First-principles data

| crystal | symmetry | system | theory | result |
|---|---|---|---|---|
| Hf4C2SiGe | P-6m2 | neutral Hf vacancy (site 2 of 2), 32-atom cell | r²SCAN | density of states N(E) averaged over approximately E_F ± 0.4 eV 0.285 states/eV per atom |
| zirconium indium nitride (Zr6In2N) | Fm-3m | phosphorus on the nitrogen site, 1-in-4 replacement | SG4 | density of states N(E) averaged over approximately E_F ± 0.4 eV 0.974 states/eV per atom |
| Co-Ni-Cu compound CoNi3Cu4 | P-4m2 | neutral cobalt-on-nickel antisite defect (next to 8 Cu and 4 Ni), 32-atom supercell | PBEsol | density of states N(E) averaged over approximately E_F ± 0.4 eV 1.061 states/eV per atom; degree of spin polarisation around E_F -57.89 %; M_tot per cell 12.44 Bohr magnetons; largest single-site spin moment (m_max) 1.597 Bohr magnetons |
| Ni-Cu compound NiCu8 | I4/mmm | - | WC | density of states N(E) averaged over approximately E_F ± 0.4 eV 0.364 states/eV per atom |